When Si-site Ag (site 2 of 3) in orthorhombic barium disilicide (1/16 substitution) is calculated with vdW-DF-cx (remark: doubtful: the moment doesn't fit the electron count, so bands are partly filled on this k-mesh), the net spin magnetic moment per cell is 0.501 μB and the maximum atom-resolved spin moment is 0.036 μB. When vanadium-site Er in zircon-type lutetium orthovanadate (1/6 substitution) is calculated with PBEsol, the net spin magnetic moment per cell is 3 μB and the maximum atom-resolved spin moment is 2.833 μB. We ran TASK on O-site As (next to 2 Zr) in Ruddlesden-Popper Ba2ZrO4 (I4/mmm, No. 139) (1/20 substitution) and found that its net spin magnetic moment per cell is 1 μB and its maximum atom-resolved spin moment is 0.388 μB. We ran PBEsol on Ni-site Sb (6-fold site) in Ni2Mo3O8 (P6_3mc, No. 186) (1/4 substitution) and found that its net spin magnetic moment per cell is 5 μB. We ran r2SCAN on Cd substituting for Al (next to 1 Al and 3 Te) in GaAl2Te3 (C2/m) (1 in 12) (remark: doubtful: the moment doesn't fit the electron count, so bands are partly filled on this k-mesh) and found that its net spin magnetic moment per cell is 0.750 μB and its maximum atom-resolved spin moment is 0.146 μB. We ran PBEsol on Zn-site Au in Ba2ZnAs2 (C2/c, No. 15) (1/6 substitution) (remark: doubtful) and found that its net spin magnetic moment per cell is 0.048 μB and its maximum atom-resolved spin moment is 0.002 μB. When Nb substituting for Zr in ZrSe2Br2 (C2/m) (1 in 10) is calculated with rVV10, the net spin magnetic moment per cell is 1 μB and the maximum atom-resolved spin moment is 0.583 μB. When a neutral Al-on-Se antisite in AlSeO4F (P-1, No. 2) (calculated in a cell of 28 atoms) is calculated with r2SCAN, the net spin magnetic moment per cell is 3 μB and the maximum atom-resolved spin moment is 0.636 μB. We ran r2SCAN+rVV10 on Mo-site Ta in cesium scandium molybdate (P-3m1, No. 164) (1/6 substitution) and found that its net spin magnetic moment per cell is 1 μB and its maximum atom-resolved spin moment is 0.487 μB. We ran LDA on Ge-site Cr in chalcopyrite cadmium germanium arsenide (x_Cr = 12.5%) and found that its net spin magnetic moment per cell is 1.995 μB and its maximum atom-resolved spin moment is 2.488 μB. When S-site I in β-CuCNS (P6_3mc, No. 186) (1/8 substitution) is calculated with OFR2, the net spin magnetic moment per cell is 1 μB and the maximum atom-resolved spin moment is 0.355 μB. When Ga-site Sn in AgZn2GaSe4 (Pm, No. 6) (1/4 substitution) is calculated with r2SCAN, the net spin magnetic moment per cell is 0.985 μB and the maximum atom-resolved spin moment is 0.159 μB. When Ti substituting for Lu in La2LuScO6 (P-6m2) (1 in 4) is calculated with r2SCAN, the net spin magnetic moment per cell is 1 μB and the maximum atom-resolved spin moment is 0.104 μB. We ran PBEsol on O-site P (2-fold site) in MgVO3 (Cmcm, No. 63) (1/18 substitution) and found that its net spin magnetic moment per cell is 5 μB and its maximum atom-resolved spin moment is 0.770 μB. When Br-site Se in PtBr2I2 (C2/m, No. 12) (1/10 substitution) is calculated with TASK, the net spin magnetic moment per cell is 0.998 μB and the maximum atom-resolved spin moment is 0.617 μB. When Cu-site Pd in Cu2SiS3 (Cmc2_1, No. 36) (1/12 substitution) is calculated with r2SCAN+rVV10, the net spin magnetic moment per cell is 1 μB and the maximum atom-resolved spin moment is 0.415 μB. When a neutral F interstitial in Mg5MnS6 (C2/m) (36-atom cell) is calculated with SCAN+rVV10, the net spin magnetic moment per cell is 14 μB and the maximum atom-resolved spin moment is 4.427 μB. When Te-site In in β-tellurium trioxide (1/8 substitution) is calculated with PBEsol+SOC, the net spin magnetic moment per cell is 3 μB, the maximum atom-resolved spin moment is 0.261 μB and the maximum absolute local orbital moment is 0.002 μB. When Nb-site Sn (site 2 of 2) in MgGeNb2O8 (Cm, No. 8) (1/8 substitution) is calculated with TM, the net spin magnetic moment per cell is 1.009 μB and the maximum atom-resolved spin moment is 0.666 μB. When Zn-site Cu (site 1 of 2) in CaZn2TeO6 (R3, No. 146) (1/8 substitution) is calculated with r2SCAN, the net spin magnetic moment per cell is 1 μB and the maximum atom-resolved spin moment is 0.683 μB. We ran AM05 on F-site O (site 1 of 2) in trirutile lithium hexafluorotitanate (x_O = 8.33%) and found that its net spin magnetic moment per cell is 1 μB and its maximum atom-resolved spin moment is 0.760 μB. We ran rev-vdW-DF2 on S-site Bi in Al4TeSe2S (P3m1, No. 156) (1/4 substitution) (remark: doubtful: the moment doesn't fit the electron count, so bands are partly filled on this k-mesh) and found that its net spin magnetic moment per cell is 0.563 μB and its maximum atom-resolved spin moment is 0.120 μB. When C-site N (5-fold site) in CsNaC2 (Pbcm, No. 57) (1/16 substitution) is calculated with LDA (remark: doubtful), the net spin magnetic moment per cell is 0.000 μB and the maximum atom-resolved spin moment is 0.000 μB. We ran vdW-DF-C09 on a neutral Te-on-Cu antisite (site 1 of 3) in Cu6TaVTe8 (P-4m2, No. 115) (calculated in a cell of 32 atoms) and found that its net spin magnetic moment per cell is 1 μB and its maximum atom-resolved spin moment is 0.667 μB.